DFT results

Ca5 N2 S2 in C2/m, temperature: 300 K; r²SCAN; lattice thermal conductivity 4.0 W/mK; phonon thermal conductivity of the isotopically pure crystal 4.0 W/mK; polycrystalline lattice thermal conductivity (100 nm grain size) 2.9 W/mK; lattice contribution to the thermal diffusivity 2.3 mm²/s; C_V 1.78 MJ/(m³ K); mode-heat-capacity-weighted average anharmonic linewidth as a percentage of frequency 3.2
H2 Mn3 O16 P4 Sr2 in P21/c, temperature: 300 K; r2SCAN+U; κ_lat (a axis) 1.1 W/mK; b-direction phonon thermal conductivity k_ph 0.90 W/mK; phonon thermal conductivity parallel to c 1.4 W/mK
Ba2 Ca1 Se3 in P-3m1, temperature: 600 K; r2SCAN+rVV10; lattice thermal conductivity 1.9 W/mK; phonon thermal conductivity of the isotopically pure crystal 1.9 W/mK; polycrystalline lattice thermal conductivity (100 nm grain size) 1.5 W/mK; lattice contribution to the thermal diffusivity 1.5 mm²/s; C_V 1.27 MJ/(m³ K); mode-heat-capacity-weighted average anharmonic linewidth as a percentage of frequency 3.2
Ga1 Mg2 O6 V1 in R3, temperature: 300 K; r²SCAN; κ_lat (a axis) 3.9 W/mK; b-direction phonon thermal conductivity k_ph 3.9 W/mK; phonon thermal conductivity parallel to c 4.0 W/mK